Q: What does r²SCAN give for Nd4HgTe3 in Cmmm?
A: The width of the hyperbolic range of photon energy is 0.00 eV, the chroma C* is 12, the lightness L* is 66, the redness a* is 1, the yellowness b* is 12 and the least plasma energy over polarisations is 2.10 eV.

Task: estimate the r²SCAN result for orthorhombic UNiGe in Pnma, No. 62.
Answer: width of the hyperbolic range of photon energy 0.00 eV, chroma C* 2, lightness L* 77, redness a* -1, yellowness b* 2 and least plasma energy over polarisations 0.51 eV

Task: estimate the r²SCAN result for hexagonal Sc6Ni2Si in P-62m, No. 189.
Answer: width of the hyperbolic range of photon energy 0.00 eV, chroma C* 3, lightness L* 74, redness a* 3, yellowness b* -1 and least plasma energy over polarisations 1.69 eV

Q: What does r2SCAN+rVV10 give for tetragonal Ta3B2 in P4/mbm, No. 127?
A: The width of the hyperbolic range of photon energy is 0.00 eV, the chroma C* is 2, the lightness L* is 77, the redness a* is 0.00, the yellowness b* is 2 and the least plasma energy over polarisations is 4.36 eV.